Computed values

[r2SCAN molecular dynamics] reconstructed bare β-Si3N4(0001), one impact of a neutral 35 eV Ar atom, incident along the normal, aimed at a point 0.1 Å from the middle of the widest gap between the top atoms, trajectory axis 0.24 Å from N sitting 1.7 Å below the top and 1.54 Å from Si sitting 1.9 Å below the top, slab temperature 0 K, depth below the host's uppermost atom (above it counts as negative) (remark: one trajectory, not a mean): E_kin of the slab at 1 fs = 0.00 eV, E_kin of the slab at 6 fs = 0.00 eV, E_kin of the slab at 11.1 fs = 0.08 eV, E_kin of the slab at 16.6 fs = 2.71 eV, E_kin of the slab at 17.9 fs = 4.57 eV, E_kin of the slab at 25.7 fs = 14.61 eV
[HISS] Si dangling bond (backed by three O) with added O near the interface of SiO2 on Si0.5Ge0.5(001) strained to Si, in the amorphous SiO2, 3.2 Å away from interface 2 (remark: one site in one model; the site was built around H, so may be tight; a lower structure may be missing; the passivant also bonds to other atoms; not checked against measurements): ΔE(passivation) with O2 molecules as the source or sink of atoms, for εF at midgap in Si0.5Ge0.5 (negative values exothermic) = -4.88 eV, passivation reaction energy (negative if exothermic) from H2O, releasing H2 (Fermi level at mid-gap of Si0.5Ge0.5) = -2.12 eV
[r2SCAN ΔSCF on r2SCAN+rVV10 geometries] a-HfO2 (6.7 OH/nm²), surface O atom (bonded to H and Hf, and to Zn of the adsorbate; donating an H bond to O; 0.1 Å below the adsorbate-free surface's top heavy atom) beside the adsorbed product of the step O-H* + ZnEt2 → O-ZnEt* + C2H6, areal coverage of 0.84 per square nanometer (remark: its lab check passed, but had no case like this; one small patch, and a learned potential made the glass; the product may have lower forms): O 1s core ionization energy (relative to the vacuum level of the surface with no adsorbate, calibrated using one experimental peak) = 535.70 eV, O 1s BE shift from the substrate signal = 1.35 eV, initial-state contribution to the O 1s core-level shift relative to the substrate peak = 0.36 eV, final-state contribution to the O 1s core-level shift relative to the substrate peak = 0.99 eV
[LAK on r2SCAN geometries] amorphous multicomponent oxide with In, Ga and Zn cations in a mole ratio of 5:1:3, O atom (bonded to 2 Ga and 2 Zn at 1.88 to 2.04 Å), no defects, quench #6 (remark: such values missed their lab check; a learned potential made the glass): NQCC C_Q for ¹⁷O = 1.57 MHz
[HSE06 ΔSCF on r2SCAN+rVV10 geometries] clean 4H-SiC(11-20) surface, O atom (in C2H3O2; bonded to C, and to Si of the surface; one of 2 alike) of reacted acetic acid (split into C2H3O2 (on C and Si) and H (on C)), areal coverage of 0.93 per square nanometer (remark: not checked against measurements; other products may be lower): O 1s binding energy shift relative to O bonded to C in gas-phase AcOH = -1.66 eV
[RPBE on r2SCAN geometries] molybdenum monocarbide (MoC) [No. 187], Pd diffusion via vacancies, on the C sublattice, in a pair with one C vacancy (remark: not checked against measurements; an upper bound; activation energies built on it missed their lab check): migration energy in the (001) plane = 2.66 eV, upper bound on the barrier to 3D long-range migration, Em = 4.13 eV, energy of the highest solute–vacancy exchange transition state above the lowest-energy solute–vacancy pair = 1.30 eV
[LAK on r2SCAN geometries] amorphous Ga-Zn oxide (Ga:Zn = 5:1), O atom (bonded to 3 Ga at 1.84 to 1.99 Å) (the lower in coupling of 2 such), defect-free, quenched sample 5 (remark: such values missed their lab check; a learned potential made the glass): NQCC C_Q for ¹⁷O = 3.59 MHz
[RPBE] tungsten (W) [No. 229], periodically ordered alloy containing 1 Os_W per 16 W lattice sites, neutral W15Os supercell, space group Pm-3m, uniaxial tension along [100], transverse stresses relaxed: tensile Cauchy stress σ at a strain of 1% = 3.53 GPa, tensile Cauchy stress σ at a strain of 2.5% = 8.34 GPa, tensile Cauchy stress σ at a strain of 5% = 15.1 GPa, tensile Cauchy stress σ at a strain of 7.5% = 20.2 GPa, tensile Cauchy stress σ at a strain of 10% = 23.4 GPa, tensile Cauchy stress σ at a strain of 12.5% = 24.0 GPa